DFT results

crystal	case	functional	shortest nonbonded H···S distance between adsorbate H and surface S [Å]	largest change in d(Co–Co) from the free to the adsorbed molecule [Å]	largest change in Co-C bond length on adsorption [Å]
dicobalt hexacarbonyl tert-butylacetylene adsorbed on a free monolayer of MoS2	not dissociated, surface concentration 0.72E14 cm-2	r2SCAN+rVV10	2.61	0.012	-0.011